Calculated properties

A (0 1 0) slab of Li2Ba2ThS5 (C2/m) (8.4-Å-thick slab) was studied in r²SCAN, where its electron affinity (EA) equals 2.46 eV.

Within HLE17, a (1 0 0) slab of Ag3AsSe4 (Pmn21) (15.9-Å-thick slab) is found to have an electron affinity (EA) of 5.59 eV.

Within r²SCAN, Se_S in a sheet of ordered InTe0.5S0.5 (1 out of 9) (remark: doubtful) is found to have an electron affinity (EA) of 4.63 eV.

Within HSEsol, an atomically thin sheet of Po3Bi2 (R-3m) (1 layer thick) is found to have an electron affinity (EA) of 4.45 eV.

A thin film exposing the (001) face of Pb3S2Br2 (approximately 8 Å thick, indexed in the ordered unit cell, with Cl on the outermost Br sites) was studied in r²SCAN, where its electron affinity (EA) equals 3.44 eV.

An atomically thin sheet of Sn3Ge2S2Se8 (Cm) (1 layer thick) was studied in rVV10 (remark: doubtful), where its electron affinity (EA) equals 5.81 eV.

Within GGA-PBEsol, a (0 1 0) slab of Sc3BiS6 (P21/m) (7.5-Å-thick slab) is found to have an electron affinity (EA) of 4.27 eV.

A (11-20) slab of ordered Cd0.5Hg0.5S (P3m1) (4.1-Å-thick slab) was studied in HSE12s, where its electron affinity (EA) equals 3.68 eV.

Within PBEsol+D3(BJ), the (100) surface of BeZnSn2As4 (I-4) (14.3 Å film) is found to have an electron affinity (EA) of 3.97 eV.

A (0 1 0) slab of ordered Ga0.4Al0.6As (Cm) (4.0-Å-thick slab) was studied in r2SCAN+D3(BJ), where its electron affinity (EA) equals 3.63 eV.

A (11-20) slab of GaB3N3P (P3m1) (5.8-Å-thick slab) was studied in HSE12s, where its electron affinity (EA) equals 3.45 eV.

Within HSE12, a (1 0 0) slab of CsNa2CuS2 (I4/mmm) (4.9-Å-thick slab) is found to have an electron affinity (EA) of 1.43 eV.

Within DFT-LDA, a (1 1 0) slab of zinc-blende CdSe (6.5-Å-thick slab) is found to have an electron affinity (EA) of 4.25 eV. Experimentally, CdSe (P63mc) has an electron affinity of 4.95 eV (approximate value).

A (1 0 0) slab of ordered Mg0.5Cd0.5O (Pmmn) (9.4-Å-thick slab) was studied in GGA-PBEsol, where its electron affinity (EA) equals 4.42 eV.

Within HISS+SOC, a (11-20) slab of MgZn3Se3Te (R3m) (8.2-Å-thick slab) is found to have an electron affinity (EA) of 3.25 eV.

A (1 0 0) slab of Mg3SSe2 (Immm) (7.6-Å-thick slab) was studied in r²SCAN, where its electron affinity (EA) equals 3.31 eV.

A (1 1 1) slab of Cs2CeCl6 (Fm-3m) (12.2-Å-thick slab) was studied in HSE, where its electron affinity (EA) equals 4.44 eV.

Within r²SCAN, a (1 0 0) slab of BaLaS2F (P4/nmm) (8.3-Å-thick slab) is found to have an electron affinity (EA) of 3.38 eV.

The (001) surface of Ba2TaN3 (C2/c) (6.6 Å film) was studied in GGA-PBEsol, where its electron affinity (EA) equals 1.73 eV.

A (1 1 0) slab of Mg2ZnO3 (Cmc21) (9.8-Å-thick slab) was studied in revTPSS, where its electron affinity (EA) equals 3.24 eV.

A (1 0 0) slab of Ga5NAs4 (Imm2) (3.8-Å-thick slab) was studied in r²SCAN, where its electron affinity (EA) equals 3.57 eV.

Within r2SCAN+rVV10, a (11-20) slab of HgZn2Se2Te (P3m1) (4.2-Å-thick slab) is found to have an electron affinity (EA) of 3.59 eV.

Within DFT-LDA, the (11-20) surface of Pb2STe (R3m) (12.8 Å film) is found to have an electron affinity (EA) of 3.82 eV.

Within r2SCAN+D3(BJ)-ATM, an atomically thin sheet of ZrS2 (R-3m) (3 ML) is found to have an electron affinity (EA) of 5.42 eV.

The (100) surface of CdZn4S4Se (I-4m2) (7.8 Å film) was studied in MS-B86bl, where its electron affinity (EA) equals 3.47 eV.

An atomically thin sheet of WMoTe3Se was studied in rev-vdW-DF2 (remark: doubtful), where its electron affinity (EA) equals 3.80 eV.

Within DFT-LDA, the (0001) surface of hexagonal LaBr3 (P63/m) (6.7 Å film) is found to have an electron affinity (EA) of 3.65 eV.

A (0 0 1) slab of TlFeBr3 (Pnma) (15.1-Å-thick slab) was studied in optPBE-vdW, where its electron affinity (EA) equals 4.56 eV.

The (010) surface of Ga3Al2P4Sb (Imm2) (7.9 Å film) was studied in HISS, where its electron affinity (EA) equals 4.00 eV.

Within r2SCAN+rVV10, the (100) surface of Ca2SnO4 (Pbam) (5.7 Å film) is found to have an electron affinity (EA) of 3.60 eV.

A (10-10) slab of Al2O3 (P63/mmc) (7.8-Å-thick slab) was studied in HSE, where its electron affinity (EA) equals 2.86 eV. In experiments on Al2O3 (amorphous), the electron affinity is 3 eV.

Within HSE, the (11-20) surface of CrAlF6 (R-3) (7.4 Å film) is found to have an electron affinity (EA) of 5.69 eV.